Simulation summary

compound; space group; system; theory; remark; ⁷³Ge isotropic HF parameter a [MHz]; ⁷³Ge dipolar hyperfine constant T (A∥ = a_iso + 2T) [MHz]
rutile germanium oxide; -; arsenic at the germanium position adjacent to the germanium vacancy (AsGe–VGe), charge -2, spin 1/2, about C1 symmetry, nucleus: Ge with 6 O at 1.74 to 1.97 Å, 1.91 Å from the atom with the most spin; r2SCAN on HSE06 geometries; the isotropic part lacks core polarization; 10.6; 0.34
diamond-cubic Ge; Fd-3m; N on Ge's site next to a vacancy of Ge, at the measured lattice, charge -2, spin 1/2, about Cs symmetry, nucleus: Ge with 4 Ge at 2.46 to 2.53 Å, 2.53 Å from the atom with the most spin, mean of 2 alike; HSE06; "probably depends on the cell's size; sensitive to the k-mesh; the isotropic part lacks core polarization"; -30.1; -3.63